## otherwise H-covered Si(001)-2×1, band of the symmetric C-H stretch of CH3 bonded to Si (one mode per cell) at the reacting site after the step SiH3CH3(g) → SiH2CH3* + H* (at the two atoms of one dimer (bare Ge and bare Ge)), 2.4 nm² cell
r²SCAN+rVV10 results
remark: the product may have lower forms
average length of the bonds undergoing the stretching vibration: 1.093 Å
longitudinal Cartesian force constant between the bonded atoms: 30.3 eV/Å²

## amorphous SiO2 with 4.1 OH per nm², band of the O-H stretch of hydrogen-bonded OH bonded to Si (the highest in wavenumber of 3 such; one mode per cell) at the reacting site after the step O-H* + SiMe3(NMe2) → O-SiMe2(NMe2)* + CH4, 1.5 nm² cell
PBEsol results
remark: one small patch, and a learned potential made the glass; the product may have lower forms
average length of the bonds undergoing the stretching vibration: 1.012 Å

## hydroxylated α-Al<sub>2</sub>O<sub>3</sub>(0001) (15.3 bridging OH/nm²), band of the symmetric C-H stretch of CH3 bonded to Si (3 modes per cell) at the reacting site after the step O-H* + SiMe3(NMe2) → O-SiMe3* + HNMe2, computational cell 1.4 nm² in area
r²SCAN+rVV10 results
remark: the product may have lower forms
average length of the bonds undergoing the stretching vibration: 1.095 Å
longitudinal Cartesian force constant between the bonded atoms: 29.8 eV/Å²

## pristine β-Si<sub>3</sub>N<sub>4</sub>(0001), band of the C-H stretch of CH2 bonded to C and N (the 2nd highest in wavenumber of 3 such; 3 modes per cell) at the reacting site after the step Hf(NEtMe)4 → Hf(NEtMe)3* + NEtMe*, computational cell 1.5 nm² in area
PBEsol results
remark: the product may have lower forms
average length of the bonds undergoing the stretching vibration: 1.107 Å

## hydroxylated monoclinic HfO2(-111), with 2.3 terminal OH and 2.3 bridging OH per nm², band of the O-H stretch of hydrogen-bonded OH bonded to two Hf (one mode per cell) at the reacting site before the step O-H* + SiMe3Cl → O-SiMe3* + HCl, 1.3 nm² cell
rev-vdW-DF2 results
average length of the bonds undergoing the stretching vibration: 1.012 Å

## fluorinated anatase TiO2(101), with 5.2 terminal F and 5.2 bridging F per nm², band of the Ti-F stretch of F bonded to Ti (one mode per cell), 1.2 nm² cell
rev-vdW-DF2 results
average length of the bonds undergoing the stretching vibration: 1.755 Å